Computed values

| Crystal | Space group | Method | Result |
|---|---|---|---|
| cubic AgIr2S4 | Fd-3m | r2SCAN | optical reflectivity R at 450 nm 35 %; optical reflectivity R at 550 nm 31 %; optical reflectivity R at 633 nm 28 %; optical reflectivity R at 650 nm 27 % |
| hexagonal CaLaPd4Ga2 | P-6m2 | r2SCAN | bare plasma frequency ωpl 5.12 eV; √⟨v_F²⟩ 6.59 ×10⁵ m/s; ρλ 13.0 ×10⁻¹⁶ Ω m²; ħω_p,min 4.23 eV; maximum plasma frequency 5.51 eV; ρλ along the most favorable axis 11.3 ×10⁻¹⁶ Ω m² |
| WPdPt4 | Pmmm | r2SCAN | atomic volume 15 A^3/atom |
| ThTc2Si2 | I4/mmm | r2SCAN | color coordinate L* 69; redness (a*) 3; colour coordinate b* -3; colour coordinate C* (CIELAB) 4 |
| ZnAu2GeTe4 | I-42m | r²SCAN+rVV10 | N(EF) 0.11 per eV per atom |
| tetragonal CePt2GeSi | P4/nmm | r2SCAN | n(Ce 5d) per atom summed over filled states 2.2; barycentre of the filled part of the Ce 5d band referenced to the Fermi energy -2.97 eV; n(Ce 4f) per atom summed over filled states 1.2; barycentre of the filled part of the Ce 4f band referenced to the Fermi energy -0.51 eV; n(Pt 5d) per atom summed over filled states 8.9; barycentre of the filled part of the Pt 5d band referenced to the Fermi energy -4.18 eV |
| monoclinic RbNiNpSe3 | P21/m | r²SCAN+rVV10 | atomic volume 29 A^3/atom |
| SmF3 | Pnma | r2SCAN | bulk modulus 127 GPa |